Computed values

HSE06 gives an isolated sheet of InTaOBr4 (space group C2, No. 5) (2 layers) a conduction band minimum below the vacuum level of 4.96 eV. PBEsol gives the (101) face of palladium(II) sulfide (PdS) (space group P42/mmc, No. 131) (15.1 Å film) a surface formation energy of 0.73 J/m^2. r2SCAN gives AlBiS2 (space group P2/c, No. 13) a theoretical band gap of 0.00 eV. LDA gives the v_Si⁰ defect (site 3 of 5) in SnSi5C4Ge2 (space group Pm, No. 6) (24-atom cell) a density of states within about 0.4 eV of the Fermi energy of 0.132 states/eV per atom. r2SCAN predicts that the (0001) surface of Al4HfZr2C6 (space group R-3m) (16.3 Å film) has an average nearest-neighbour interatomic distance of 2.126 angstrom, a film thickness (nucleus to nucleus) of 14.31 angstrom and a smallest interatomic separation of 1.934 angstrom. PBEsol gives the Al_Pd⁰ defect in Ba2Pd6AlB (space group C2/m, No. 12) (30-atom cell) a maximum host-atom displacement of 0.652 angstrom. WC predicts that the (11-20) face of CsHSe (space group R3m, No. 160) (16.8 Å film) has an ionization potential of 4.38 eV. HSE06 predicts that Sc3AgZn8 (space group P3m1, No. 156) has a density of states within about 0.4 eV of the Fermi energy of 0.422 states/eV per atom. optB88-vdW predicts that HfMo3Se2Te6 (space group P3m1, No. 156) has a density of states within about 0.4 eV of the Fermi energy of 0.267 states/eV per atom. r²SCAN+SOC gives the (010) face of PtAuAg2 (space group C2/m, No. 12) (8.5 Å film) (remark: doubtful: it includes the strain energy of another functional's geometry) a surface formation energy of 1.32 J/m^2. r2SCAN predicts that the (100) face of Ir2Zn2B (space group P4/mbm, No. 127) (8.5 Å film) has an average nearest-neighbour interatomic distance of 2.226 angstrom, a film thickness (nucleus to nucleus) of 7.478 angstrom and a smallest interatomic separation of 1.995 angstrom. r2SCAN gives an isolated sheet of TaWMo3S10 (space group Cm, No. 8) (1 layer) (remark: doubtful: it includes the strain energy of another functional's geometry) a ΔEf of -1.01 eV atom⁻¹. rVV10 predicts that the Ag_Al⁰ defect in Ag5Al (space group P4/mmm, No. 123) (24-atom cell) has a density of states within about 0.4 eV of the Fermi energy of 0.299 states/eV per atom. LDA predicts that the Si_i⁰ defect in Ge5Si (space group P2/m, No. 10) (72-atom cell) has a theoretical energy separation between the highest filled and lowest empty states of 0.000 eV and a theoretical largest spacing between adjacent energy levels near the Fermi level of 0.232 eV. HSE06 gives the (110) face of TaV5W4 (space group P4/mmm, No. 123) (8.7 Å film) (remark: doubtful: it includes the strain energy of another functional's geometry) a surface formation energy of 3.05 J/m^2. r²SCAN+SOC gives Ta2Pd (space group Fmmm) a theoretical band gap of 0.00 eV.